Calculated properties

- MgNiIr (space group Imma, no. 74): r2SCAN ΔHf -0.3 eV atom⁻¹
- SrAg₂Al₃ (space group P6/mmm, no. 191): r2SCAN ΔHf -0.3 eV atom⁻¹
- AgS₂ (space group C2/m, no. 12): r²SCAN+rVV10 ΔHf 0.0 eV atom⁻¹
- Y₃ZrCo₈ (space group R3m, no. 160): r2SCAN ΔHf -0.1 eV atom⁻¹
- europium monosilicide (EuSi) (space group Cmcm, no. 63): r2SCAN ΔHf -0.7 eV atom⁻¹
- La₂NiPd₃Sn₄ (space group P4̄m2, no. 115): r2SCAN ΔHf -0.8 eV atom⁻¹
- K3Ce3PuO8 (space group R-3m): r²SCAN+U ΔHf -3.1 eV atom⁻¹
- CrRh₄Zn₃ (space group Pmmm, no. 47): r2SCAN ΔHf -0.4 eV atom⁻¹
- Na₃AlO₃ (space group P2₁/c, no. 14): r2SCAN ΔHf -2.2 eV atom⁻¹
- Mg₈Ag₂Al (space group Imm2, no. 44): r2SCAN ΔHf -0.1 eV atom⁻¹
- Zr3TiFe8 (space group R3m): r2SCAN ΔHf -0.2 eV atom⁻¹
- BaSr₂WO₆ (space group P2₁/c, no. 14): r2SCAN ΔHf -2.9 eV atom⁻¹
- CrTa2O5N (space group Cm): r²SCAN+U ΔHf -2.6 eV atom⁻¹
- MgCoGa₄ (space group Pmma, no. 51): r2SCAN ΔHf -0.2 eV atom⁻¹
- HgAlICl₄ (space group C2/m, no. 12): r²SCAN+rVV10 ΔHf -1.2 eV atom⁻¹
- MnCu₁₂Ga₃ (space group P4/mmm, no. 123): r2SCAN ΔHf -0.1 eV atom⁻¹
- K₂CeAu₂Se₄ (space group C2/m, no. 12): r²SCAN+rVV10 ΔHf -1.1 eV atom⁻¹
- Zr₇Bi₂ (space group P6̄2m, no. 189): r2SCAN ΔHf -0.2 eV atom⁻¹
- K2LiP (space group Cmcm): r²SCAN+rVV10 ΔHf -0.5 eV atom⁻¹
- GdIrZn₄ (space group F4̄3m, no. 216): r2SCAN ΔHf -0.4 eV atom⁻¹
- Mn₃Ga₂Cr₁₂Se₂₄ (space group I4̄m2, no. 119): r2SCAN ΔHf -0.9 eV atom⁻¹
- C₁₆H₁₇AlBrNS (space group P1̄, no. 2): r²SCAN+rVV10 ΔHf 0.0 eV atom⁻¹
- Y₃Cu₃Ga₈ (space group Immm, no. 71): r2SCAN ΔHf -0.5 eV atom⁻¹
- Pt₁₂AgSb₃ (space group P4/mmm, no. 123): r2SCAN ΔHf -0.1 eV atom⁻¹